Relaxed structures from a DFT study of interstitial O in MgZn3Se4 (P-43m)

They can include metastable forms and reference structures, such as a clean host or a free molecule. Learned potentials proposed many of the starting structures, and made any amorphous part.

A periodic cell (Mg6OSe24Zn18, charge -1, atomic moments summing to 0.8 μB), relaxed in r2SCAN with forces of up to 0.16 eV/Å left:
49
Lattice="-5.7376 -5.7376 5.7376 -5.7376 5.7376 5.7376 -5.7376 0 -11.4751" pbc="T T T"
Zn -8.316 0.246 -8.836
Se -10.143 4.402 -7.068
Se -7.27 1.544 -6.991
Zn -8.628 -2.763 -5.784
Mg -5.754 0.011 -5.707
Zn -8.718 2.981 -5.654
O -12.809 -4.334 -4.293
Se -9.856 -4.249 -4.259
Se -7.202 -1.458 -4.246
Se -10.017 1.449 -4.232
Zn -11.748 -3.073 -3.081
Zn -5.742 -2.873 -2.864
Zn -2.883 0 -2.922
Zn -8.652 -0.054 -2.837
Zn -11.49 2.795 -2.831
Se -10.099 -1.554 -1.536
Se -4.26 -1.462 -1.472
Se -7.238 1.471 -1.487
Se -10.04 4.271 -1.451
Se -7.181 -4.265 -1.423
Se -12.965 1.462 -1.396
Zn -8.654 -2.848 -0.034
Mg -11.48 -0.055 -0.009
Mg -5.754 0.017 -0.024
Zn -8.63 2.844 0.001
Mg -0.257 0.227 0.243
Se -7.237 -1.443 1.42
Se -7.232 4.254 1.449
Se -10.025 -4.253 1.46
Se -12.943 -1.449 1.532
Se -10.037 1.451 1.465
Se -4.398 1.513 1.508
Zn -5.706 -2.777 2.84
Zn -11.433 -2.842 2.92
Zn -14.313 0 2.941
Zn -8.654 -0.05 2.88
Zn -5.76 2.963 2.956
Se -7.198 -4.249 4.093
Se -4.213 -1.373 4.19
Se -7.233 1.451 4.234
Se -9.931 -1.542 4.337
Mg -11.446 -0.063 5.725
Mg -5.716 0.022 5.695
Zn -8.638 2.789 5.726
Zn -8.3 -3.119 6.008
Se -7.247 -1.254 7.248
Se -10.062 1.458 7.207
Se -7.225 4.073 7.209
Zn -8.705 0.051 8.703
